First-principles data

Crystal, Case, Method, Remark, Result
"methylated a-SiO2 slab modeling SiOCH, bearing 2.8 Si-CH3 groups and 1.4 OH groups per nm²", "reaction [CO2]H* + RuO4 → [CO2]ORuO2(OH)* at a full inhibitor layer of HCOOH (bound by HCOOH + OH* → CHO2* + H2O; 1.4 per nm²), 1.45 nm² surface unit cell, gas-phase pressure of 10 Pa", transition-state theory on ωB97M-V//r2SCAN+rVV10, not checked against measurements; one patch of a glass that a learned potential made; the slab may have a lower form; with estimated vibrations, Arrhenius activation energy for reaction from the adsorbed state (250 °C) 1.07 eV; log10 of the rate constant from the adsorbed state in s⁻¹ at 250 °C 1.6; log10 of the reverse rate constant in s⁻¹ at 250 °C -22.2; log10 of the reaction probability at 250 °C -9.7
amorphous Si3N4 with 4.3×10¹⁴ cm⁻² NH2 and 4.3×10¹⁴ cm⁻² NH, "reaction N-H* + RuCpEt(CO)2 → N-RuEt(CO)2* + CpH (RuCpEt(CO)2 = dicarbonyl(cyclopentadienyl)(ethyl)ruthenium) at a full inhibitor layer of acetylacetone (enol) (bound by Hacac + NH2* → C5H7O2* + NH3; 3.4 per nm²), less one molecule per cell,, 1.16 nm² surface unit cell, gas-phase pressure of 10 Pa", transition-state theory on ωB97M-V//r2SCAN+rVV10, not checked against measurements; an unconfirmed saddle; its edge-sharing tetrahedra may be unusually reactive; one patch of a glass that a learned potential made; the slab has a lower form; with estimated vibrations, Arrhenius activation energy for reaction from the adsorbed state (250 °C) 2.83 eV; log10 of the rate constant from the adsorbed state in s⁻¹ at 250 °C -15.0; log10 of the reverse rate constant in s⁻¹ at 250 °C 6.2; log10 of the reaction probability at 250 °C -25.1
clean ruthenium (0001) surface, "reaction Hf(OtBu)4 → C16H35HfO4* + H* (by C-H scission; Hf(OtBu)4 = tetrakis(tert-butoxo)hafnium) at a full inhibitor layer of trimethoxy(propyl)silane (bound by Si(nPr)(OMe)3 → SiC6H15O3* + ½ H2; 1.9 per nm²), 1.57 nm² surface unit cell, gas-phase pressure of 10 Pa", transition-state theory on optB88-vdW//r2SCAN+rVV10, "not checked against measurements; an unconfirmed saddle; the inhibitors move aside, over an unknown barrier; with estimated vibrations", Arrhenius activation energy for reaction from the adsorbed state (250 °C) 1.33 eV; log10 of the rate constant from the adsorbed state in s⁻¹ at 250 °C -1.4; log10 of the reverse rate constant in s⁻¹ at 250 °C 7.6; log10 of the reaction probability at 250 °C -10.5
amorphous Al2O3 with 7.2 OH/nm², "reaction [C5HF6O2]* + Mo(CO)6 → [C5HF6O2]Mo(CO)5* + CO at a full inhibitor layer of hexafluoroacetylacetone (enol) (bound by Hhfac + OH* → C5HO2F6* + H2O; 2.7 per nm²), less one molecule per cell,, 1.11 nm² surface unit cell, gas-phase pressure of 10 Pa", transition-state theory on r2SCAN+rVV10, not checked against measurements; one patch of a glass that a learned potential made; the slab has a lower form; with estimated vibrations, Arrhenius activation energy for reaction from the adsorbed state (250 °C) 1.77 eV; log10 of the pre-exponential factor for the reaction from the adsorbed state in s⁻¹ at 250 °C 12.3; log10 of the rate constant from the adsorbed state in s⁻¹ at 250 °C -4.8; log10 of the reverse rate constant in s⁻¹ at 250 °C 11.9; log10 of the reaction probability at 250 °C -16.4
amorphous HfO2 with 6.7 OH/nm², "reaction O-H* + Hf(NMe2)4 → O-Hf(NMe2)3* + HNMe2 (Hf(NMe2)4 = tetrakis(dimethylamido)hafnium) at a full inhibitor layer of trimethoxy(phenyl)silane (bound by SiPh(OMe)3 + H* → SiC8H11O2* + CH4O; 2.5 per nm²), less one molecule per cell,, 1.19 nm² surface unit cell, gas-phase pressure of 10 Pa", transition-state theory on ωB97M-V//r2SCAN+rVV10, "not checked against measurements; a higher saddle may lie on the way; a surface atom is drawn up, over an unknown barrier; an unconfirmed saddle; one patch of a glass that a learned potential made; the reference layer relaxed to a lower form; with estimated vibrations", Arrhenius activation energy for reaction from the adsorbed state (250 °C) 1.00 eV; log10 of the rate constant from the adsorbed state in s⁻¹ at 250 °C 0.7; log10 of the reverse rate constant in s⁻¹ at 250 °C 6.7; log10 of the reaction probability at 250 °C -8.8